Calculated properties

r²SCAN run on a Si dangling bond (backed by three C) with added SH near the interface of SiO2 on the polar faces of 4H-SiC, 0.8 Å into the 4H-SiC from interface 1, the Si face, (0001), of 4H-SiC against SiO2 (remark: one site in one model; the site was built around H, so may be tight; a lower structure may be missing; the passivant also bonds to other atoms; not checked against measurements) finished: passivation reaction energy (negative if exothermic) exchanging atoms with orthorhombic S8 and H2 molecules (Fermi level at mid-gap of 4H-SiC) = -0.37 eV, passivation reaction energy (negative if exothermic) from H2S, releasing 1/2 H2 (Fermi level at mid-gap of 4H-SiC) = -0.09 eV
HISS run on SiO2/Si(001) (model 3), Si dangling bond (backed by three Si, a centre of the Pb family) with added SH near the interface, at a depth of 0.9 Å in the Si from interface 1 (remark: one site in one model; the site was built around H, so may be tight; a lower structure may be missing; not checked against measurements) finished: passivation reaction energy (negative if exothermic) exchanging atoms with orthorhombic S8 and H2 molecules (Fermi level at mid-gap of Si) = -1.70 eV, passivation reaction energy ΔEr (products minus reactants, H2S source, 1/2 H2 by-product, EF at mid-gap of Si) = -1.20 eV